Calculated properties

VCeO4F (#12) by hybrid DFT (HSE06) => calculated band gap 2.98 eV
SbO2F (#15) by hybrid DFT (HSE06) => calculated band gap 3.26 eV